First-principles data

compound  system  method  remark  electron affinity [eV]
GaInTe₂  nanosheet  HSE06@PBE  doubtful  3.7
W₂Se₃S  nanosheet, biaxially strained in plane by -2%  HSE06@PBE  -  3.2